{"formula": "H₃PO₄-aided Si-O hydrolysis step in the aqueous etching of borosilicate glass (cluster model SiF₃-OB(OH)₂)", "case": "3 extra explicit H2O, [etchant] = 1 M, associative pathway", "xc": "ωB97M-V/SMD//B3LYP-D4", "remark": "this method missed its lab check", "electronic part (gas phase) of the Gibbs activation barrier at 25 °C [kJ/mol]": -36.8, "ΔΔG‡_solv (continuum model, 25 °C) [kJ/mol]": 5.7, "vibrational zero-point term in the activation Gibbs energy at T = 25 °C [kJ/mol]": 13.2, "thermal enthalpy correction to ΔG‡ (excluding ZPE) at 25 °C [kJ/mol]": -4.7, "ΔG‡ − ΔH‡ at 25 °C (entropic term, −TΔS‡) [kJ/mol]": 65.7}